Computed values

## BiInO3 (space group C2/c), (111) surface, ending in half a plane of O over Bi, from the bulk band edges
HSE06 hybrid DFT results
CBM depth below vacuum: 2.31 eV

## spinel Y2CdS4 (space group Fd-3m), (100) surface, ending in half a plane of Cd over Y2S4, from the bulk band edges
r²SCAN+rVV10 results
IP: 5.84 eV

## Cd2SeS (space group P-4m2), F_Se, at the chemical potential limit most favorable to the defect
r²SCAN+rVV10 with HSE06 band edges results
remark: further charges may be stable
formation energy (EF = Eg/2): 0.56 eV

## Ni21Zn2B20 (space group I4/mmm), neutral B vacancy, site 16n at 0 0.3 0.35, B-rich
r2SCAN meta-GGA results
unrelaxed formation energy E_f: 1.10 eV
total magnetic moment change ΔM: 0.0 μ_B

## Ge(SO3)2 (space group P21/c), As on Ge's site
HSE06 hybrid DFT results
(1-/1+) charge transition level above the VBM: 2.83 eV
(1-/1+) charge transition level below the CBM: 2.24 eV

## LaSrSbTe (space group R3m), Li_Sr, at the chemical potential limit most favorable to the defect
r²SCAN+rVV10 with HSE06 band edges results
defect formation energy at the valence band maximum (q = 0): 1.29 eV
defect formation energy at the valence band maximum (q = -1): 1.32 eV

## Ge3Si13 (space group P1), H_i, at the chemical potential limit most favorable to the defect
r²SCAN with HSE06 band edges results
formation energy (EF = Eg/2): 2.13 eV

## K2GeAs2 (space group Ibam), Ge vacancy, in the growth that favours it most
r²SCAN+rVV10 with HSE06 band edges results
formation energy (EF = Eg/2): 1.24 eV